compound & functional & remark & result \\
\hline
Au(111) on SnO2(100) (rutile structure) & r²SCAN+rVV10 & - & spacing 2.07 Å \\
Cu(100) [Fm$\bar{3}$m]/Ag$_{2}$BaGeS$_{4}$(001) [I$\bar{4}$2m] stack & r²SCAN+rVV10 & this method failed a lab check: work of separation & work of separation 1.18 J/m² \\